Calculated properties

According to GGA-PBEsol, the perovskite modification of LaLuO3 (P21/m film in (001) orientation, strained -2% along both in-plane directions) (remark: not checked against measurements) has a wavenumber of the lowest-lying optic mode at the Brillouin-zone centre (20-atom cell, no LO–TO splitting) of 71 cm-1 and an ω_max(Γ) (optical modes, 20-atom cell, no LO-TO splitting) of 663 cm-1.
According to PBEsol ΔSCF on r2SCAN+rVV10 geometries, an O atom (bonded to C, and to Si of the surface; O-C 1.31 Å, O-surface Si 1.83 Å) of intact adsorbed Mo(CO)6 on bare Si(100), with buckled dimers (p(2×2)) (coverage 0.85 per nm²) (remark: its lab check passed, but had no case like this; at best metastable, as a reacted form is lower; less sure, as electrons probably drifted into a level that the hole pulls down) has an O 1s BE (vs. E_vac of the adsorbate-free surface, one-point calibration to experiment) of 537.27 eV.
At the HSE06 on r2SCAN geometries level, an In atom (neighbours O at 2.11, 2.16, 2.16, 2.17, 2.28 and 2.39 Å; nearest metal Ga at 3.06 Å; 2.95 Å from the defect) at interstitial H (charge 0; as H on metal; nearest metals Zn at 1.7 Å, Ga at 1.9 Å, In at 2.9 Å, Ga at 3.1 Å and In at 3.1 Å) in a-InGaZnO (In:Ga:Zn = 2:2:1) (remark: a learned potential made the glass; the structure isn't a minimum in HSE06; this method's Ga and In couplings were 30 to 70% too small in two measured radicals; the isotropic part lacks core polarization; this form is never the stable one in HSE06) shows an isotropic ¹¹⁵In HFCC of -39.5 MHz, a smallest-magnitude principal value of the ¹¹⁵In hyperfine tensor of -38.7 MHz, a middle eigenvalue of the In-115 hyperfine matrix (ordered by magnitude) of -39.0 MHz and a largest-magnitude principal value of the ¹¹⁵In hyperfine tensor of -40.8 MHz.
According to r2SCAN+rVV10 + transition-state theory with a kT/h prefactor, a regular Al-O bond near the interface of Al2O3 on GaN(0001) (1.6 Å into the amorphous Al2O3 from interface 1, the Ga face, (0001), of GaN against Al2O3, total charge 0, reaction: among the atoms of Al-O + H2, a step that breaks Ga-O, O-Al and H-H and forms Ga-H and O-H) (remark: one path at one site in one model; a more direct path may be much lower; not checked against measurements) has a log10(k_f/s⁻¹) with zero-point energy correction at 125 °C of 2.4, a log10(k_f/s⁻¹) with zero-point energy correction at 400 °C of 6.9, a log10(k_rev/s⁻¹) with zero-point energy correction at 125 °C of 9.0 and a log10(k_rev/s⁻¹) with zero-point energy correction at 400 °C of 10.9.
According to optB88-vdW//rev-vdW-DF2, SiF2CH3* → CH3* + SiF2* on Si-terminated IrSi(011) (b < a < c) (remark: the same calculation in rev-vdW-DF2 missed its lab check) has an E_a from the adsorbed reactant of 0.71 eV.
At the r2SCAN+rVV10 level, (cyclopentadienyl)tris(dimethylamido)hafnium adsorbed on a full inhibitor layer of iodoethane (bound by EtI → C2H4* + I* + ½ H2; 2.5 per nm²) on bare Ru(0001) (1.57 nm² cell) shows a shortest hydrogen–iodine distance, from the molecule to an inhibitor of 3.12 angstrom, a z-position of the precursor Hf relative to the top heavy atom of the undisturbed layer of 3.7 angstrom and a net Bader charge of the adsorbed molecule of -0.03 e.
According to CCSD(T)//ωB97X-D3(BJ), the reaction GeCl2(C2H4)(g) → GeCl(C2H4)(g) + Cl(g) (remark: not checked against measurements) has a bond dissociation energy D_0 of 3.65 eV.
At the rev-vdW-DF2 level, Al–N(CH3)2 bond scission in Al(N(CH3)2)2Cl* yielding Al(N(CH3)2)Cl* and N(CH3)2* on the Al/Ni-terminated NiAl(110) slab (remark: this method missed its lab check; close to its periodic image, so may depend on the cell's size) shows an E_a from the adsorbed reactant of 0.79 eV and an E_TS relative to the gas-phase reactant of -1.87 eV.
At the HSE06 (relaxed in HSE06) + transition-state theory with r2SCAN prefactors level, hydrogen interstitial (H_i) in a-In-Ga-Zn-O with In:Ga:Zn = 1:4:1 (174-atom model no. 3) (remark: a learned potential made the glass; the activation energy is too high, to judge by measurements) shows a log10 D (cm²/s) at 100 °C, q = +1 of -19.4, a log10 D (cm²/s) at 200 °C, q = +1 of -15.7, a log10 D (cm²/s) at 300 °C, q = +1 of -13.3 and a log10 D (cm²/s) at 400 °C, q = +1 of -11.6.
At the r²SCAN level, diffusion of interstitial copper in W2N (space group I4_1/amd) shows a Bader charge on Cu at the saddle point of -0.57 e, a μ(Cu) at the transition state of 0.0 μ_B, a defect relaxation volume in the saddle-point configuration of 21.0 Å3, a d_min(Cu-W) at the TS of 2.10 angstrom and a d_min(Cu-N) at the TS of 2.55 angstrom.
At the ωB97M-V//PBE0-D3(BJ) level, the gas-phase reaction WF4 + NH3 → WF3(NH2) + HF (remark: not checked against measurements; spin-contaminated; the barrier from the reactants' complex may be much higher) shows a one-step activation enthalpy at 298 K relative to the separated reactants of 57.1 kJ/mol, a Gibbs free energy of activation at 298 K and 1 bar (one step, relative to separated reactants) of 99 kJ/mol, a Gibbs free energy of activation at 500 K and 1 bar (one step, relative to separated reactants) of 128 kJ/mol and a Gibbs free energy of activation at 700 K and 1 bar (one step, relative to separated reactants) of 156 kJ/mol.
According to r2SCAN+rVV10//rev-vdW-DF2, TiCl3* → TiCl2* + Cl* on the Si-terminated C54-TiSi2(111) surface (remark: this method puts whole depositions too far uphill) has a ΔE of reaction with adsorbates at infinite separation of 0.05 eV.
According to r2SCAN+rVV10 with PBEsol's Born charges and ε∞, a (100)-oriented TiO2/GeO2 superlattice in the rutile structure (P2/m, 5:1 cation planes per period, zero-stress geometry, ideal rutile frame, monodomain, fixed strain, 0 K) (remark: this method missed its lab check; undoped rutile TiO2 comes out much too soft) has a minimum principal static relative permittivity of 61.5, a middle eigenvalue of the static dielectric tensor of 99.9 and a largest eigenvalue of the static dielectric tensor of 248.
According to harmonic transition-state theory on r2SCAN+rVV10//rev-vdW-DF2, the reaction TiBr2* + H* → TiBr* + HBr* on Al-terminated γ-TiAl(110) (remark: the same calculation in rev-vdW-DF2 missed its lab check on barriers; the energy of spin polarization is rev-vdW-DF2's; the slab's lower magnetic state isn't used) has a log10(k_f/s⁻¹) at 200 °C, per site at unit coverages of -15.0, a log10(k_f/s⁻¹) at 300 °C, per site at unit coverages of -10.1, a log10(k_f/s⁻¹) at 400 °C, per site at unit coverages of -6.6 and a log10 of the reverse reaction rate per site in s⁻¹ at unit coverages and 300 °C of 12.1.
At the HSE06 level, chromium at an interstitial site (Cr_i) in sinoite (Si2ON2) (remark: a lower state may be missing; less sure for a partly filled d or f shell; the host's gap may be too narrow; this method missed its lab check) shows a (2+/+) double donor level above the valence band of 2.15 eV, a (2+/+) double donor level below the conduction band of 4.45 eV, a (+/-) transition level above the valence band of 5.16 eV, a (+/-) transition level below the conduction band of 1.43 eV, a (-/3-) transition level above the valence band of 6.20 eV and a (-/3-) transition level below the conduction band of 0.40 eV.
At the PBE0-D3(BJ)//ωB97X-D3(BJ) level, the gas-phase ion-pair formation e⁻ + In(MeCp)Me2 → In(MeCp)Me⁺ + CH3⁻ + e⁻ (remark: not checked against measurements) shows a thermodynamic energy threshold E_thr at 0 K of 8.23 eV.
According to GGA-PBEsol, a 3-atom W cluster on W(110) (lowest form found, unreacted with the surface) (remark: the same calculation in r2SCAN+rVV10 missed its lab check) has a cluster binding energy per atom vs. separated adatoms on the surface (positive = bound) of 0.30 eV, a dissociation energy for loss of one atom as an isolated adatom of 0.54 eV, a formation energy per atom with respect to bulk metal of 1.22 eV and a mean adsorption energy per atom relative to free atoms (positive = exothermic) of 7.92 eV.
At the r2SCAN+rVV10 level, the reaction Si-O + HF → Si-F + H-O of one molecule with one Si-O bond in porous carbon-doped oxide (SiCOH) with a methyl-to-silicon ratio of 2:3 (Si27C18O45H54 supercell) (selected typical bond: 1.62 Å, target Si coordination: 3 O and 1 C, leaving O coordination: 2 Si, bond angle at that O: 141°, reported for the reaction's final state) (remark: the glass is a bond-switching model) shows a QTAIM charge of the attacked Si center of 3.15 e, a Bader effective charge of the departing O atom of -1.48 e, a net Bader charge on the reacting molecule's F of -0.85 e and a QTAIM charge of the transferred H atom of 0.67 e.
At the r²SCAN level, N on O's site in amorphous In-Ga-Zn oxide (In:Ga:Zn = 5:1:6) (charge -1, as a nitride ion, with N bonded to Zn at 2.02 Å, Zn at 2.05 Å, In at 2.15 Å, In at 2.29 Å, Zn at 2.45 Å) (remark: a learned potential made the glass) shows a highest harmonic wavenumber of the defect with the host atoms frozen of 559 cm-1 and a net charge on that N (Bader partitioning) of -1.54 e.
At the r2SCAN ΔSCF on r2SCAN+rVV10 geometries level, a C atom (in C5HF6O2; bonded to H and 2 C) of reacted hexafluoroacetylacetone (enol) (split into C5HF6O2 (on Zr) and H (on O)) on monoclinic ZrO2(-111) hydroxylated to 4.5 bridged OH groups/nm² (0.75 nm⁻² coverage) (remark: not checked against measurements; other products may be lower) shows a C 1s core-electron binding energy shift (ΔCEBE) relative to C bonded to H and 2 C in the free Hhfac molecule of -1.69 eV, an initial-state part of the C 1s shift (relative to C bonded to H and 2 C in gaseous Hhfac) of -0.32 eV and a final-state (screening) part of the C 1s shift (relative to C bonded to H and 2 C in gaseous Hhfac) of -1.37 eV.
At the CCSD(T)//ωB97X-D3(BJ) level, the gas-phase dissociative ionization e⁻ + GaH2(SiMe3) → GaH(SiMe3)⁺ + H + 2 e⁻ (remark: not checked against measurements) shows a thermodynamic energy threshold E_thr at 0 K of 9.22 eV.
At the transition-state theory on optB88-vdW//r2SCAN+rVV10 level, the reaction Ru(EtCp)2 → C14H17Ru* + H* (by C-H scission, and then H2O leaves to the gas; Ru(EtCp)2 = bis(ethylcyclopentadienyl)ruthenium) at a full inhibitor layer of (dimethylamino)trimethylsilane (bound by SiMe3(NMe2) + H* → SiC3H9* + C2H7N; 2.8 per nm²) on Cu2O(100) with 5.6 bridging OH per nm² (a model of copper's native oxide) (1.43 nm² cell, gas at 10 Pa) (remark: not checked against measurements; a surface atom is drawn up, over an unknown barrier; with estimated vibrations) shows an Arrhenius activation energy for desorption of the gaseous product at 250 °C of 1.22 eV and a log10 k_des (k_des in s⁻¹) for the gaseous product at 250 °C of 4.7.
According to RPBE//rev-vdW-DF2, CH3CH2CH2CH2* → CH3CH2CHCH2* + H* on Ir(111) has an E_a from the adsorbed reactant of 0.58 eV.
At the r2SCAN+rVV10 level, SiMe3(OMe) adsorbed on Mo(110), with half a layer of O in threefold hollows (2×1) (non-dissociative adsorption, θ = 0.89 nm⁻²) (remark: at best metastable, as a reacted form is lower in r2SCAN+rVV10) shows a slab deformation energy of 0.12 eV, a molecular deformation energy on adsorption of 0.25 eV, an interaction energy of the strained adsorbate and surface in the distortion/interaction analysis of -1.32 eV and a dispersion component of the adsorption energy from the nonlocal correlation functional of -0.59 eV.